DFT results

DFT-PBEsol gives Co diffusion along the (20-21)[1-210] symmetric tilt grain boundary in hcp Ru (remark: the same calculation in r2SCAN missed its lab check) a migration barrier of the Co_Ru–V_Ru complex in the [1-210] direction of 1.57 eV and a migration barrier of the Co_Ru–V_Ru complex in the [10-1-4] direction of 2.63 eV.